Simulation summary

Crystal & Theory & Remark & d(Cr–Cl) of the broken bond in the product [Å] & MBO(Cr···Cl) for the cleaved bond in the product & new Cr–Si bond length in the product [Å] & BO_Mayer(Cr–Si) of the new bond in the product & new Si–Cl bond length in the product [Å] & BO_Mayer(Si–Cl) of the new bond in the product \\
\hline
insertion reaction CrO$_{2}$Cl$_{2}$ + SiF$_{2}$ → CrO$_{2}$(SiClF$_{2}$)Cl in the gas phase & ωB97X-D3(BJ) & a species has a lower, rearranged form & 3.58 & 0.04 & 2.36 & 0.80 & 2.01 & 1.26 \\